Calculated properties

Q: What does r2SCAN give for the (221) surface of Ti2FeCo3Ge2 (Pn-3m)?
A: The E_surf is 2.38 J m⁻².